{"compound": "ordered Hf0.25Zr0.25Ti0.5TaGe", "space_group": "Amm2, orthorhombic", "system": "at 4 gigapascals", "method": "optB86b-vdW", "computed band gap E_g [eV]": 0.00}
{"compound": "Al5Sb3As2", "space_group": "Cm", "system": "+0.75% biaxial strain in the (001) plane", "method": "HSEsol", "computed band gap E_g [eV]": 1.62}